{"compound": "monoclinic Gd₂SiO₅", "space_group": "C2/c, monoclinic", "method": "r2SCAN meta-GGA", "volume per atom [A^3/atom]": 14}
{"compound": "monoclinic BaHf₂O₅", "space_group": "C2/m, monoclinic", "system": "hafnium-on-barium antisite defect, most favourable growth environment for this defect, position 4i, (x, y, z) = (0.15, 0, 0.5)", "method": "r2SCAN with HSE06 band edges", "remark": "further charges may be stable", "formation energy ΔE_f with the Fermi level at the center of the bandgap [eV]": -2.04}
{"compound": "Ta12MoO33", "space_group": "C2", "system": "(10-1) surface, ending in O over half a plane of Ta, half a plane of O, O (out of 3 O), half a plane of Ta, 2 O (out of 3 O), half a plane of O, half a plane of Ta and O", "method": "r2SCAN meta-GGA", "surface relaxation Δz of the outer O atoms (relative to the slab center, outward positive) [Å]": 0.23}
{"compound": "wurtzite ZnO", "space_group": "P6₃mc, hexagonal", "system": "substitutional nitrogen impurity at the oxygen site next to a lithium interstitial", "method": "HSE06 hybrid DFT", "remark": "N_O–Li_i(+4) may not be converged; shallow levels aren't counted", "most positive stable charge state [e]": 4}
{"compound": "distorted inverse spinel LiCuVO₄", "system": "neutral vanadium vacancy defect, V-rich", "method": "r2SCAN meta-GGA", "unrelaxed E_form [eV]": 15.85, "change in total magnetic moment [Bohr magnetons]": 1}
{"compound": "rhombohedral KPrS₂(10-14) slab", "space_group": "R-3m, rhombohedral", "system": "S-terminated, with KPr beneath, from the bulk band edges", "method": "HSE06 hybrid DFT", "remark": "4f levels left out", "electron affinity [eV]": 2.3}
{"compound": "Ni3O4", "space_group": "Fd-3m", "method": "r2SCAN meta-GGA", "distance between the nearest nickel and oxygen atoms [Å]": 1.87}
{"compound": "TiInO3", "space_group": "P-1", "system": "random alloy", "method": "r2SCAN+U", "E_mix [meV/atom]": 27.0, "interaction parameter Ω [eV per shared site]": 0.270, "volumetric mass density [g/cc]": 5.92, "volume expansion relative to Vegard's rule [%]": 0.4}
{"compound": "yavapaiite-type BaHf(PO₄)₂", "system": "hydrogen interstitial, defect formation energy minimized over growth conditions", "method": "r2SCAN with HSE06 band edges", "remark": "further charges may be stable", "energy of formation for net charge +1 with the electron chemical potential at the VBM [eV]": -2.16, "energy of formation for net charge 0 with the electron chemical potential at the VBM [eV]": 3.00, "energy of formation for net charge -1 with the electron chemical potential at the VBM [eV]": 6.74}
{"compound": "triclinic Sr₂B₅O₉(OH)·H₂O", "space_group": "P1, triclinic", "system": "oxygen vacancy defect, crystallographic site 1a located at 0.44, 0.85, 0.92", "method": "r2SCAN with HSE06 band edges", "remark": "further charges may be stable", "(2+/0) transition level above the valence band [eV]": 3.84, "(2+/0) transition level below the conduction band [eV]": 3.11}
{"compound": "C49 HfSi2", "space_group": "Cmcm", "system": "(001) surface, ending in half a plane of HfSi2 over HfSi2", "method": "r2SCAN meta-GGA", "mean in-plane tensile surface stress [N/m]": 1.7}
{"compound": "diamond cubic Si", "space_group": "Fd-3m", "system": "S on Si's site next to Zn on Si's site", "method": "HSE06 hybrid DFT", "total spin moment for q = +1 [Bohr magnetons]": 1, "total spin moment for q = 0 [Bohr magnetons]": 0}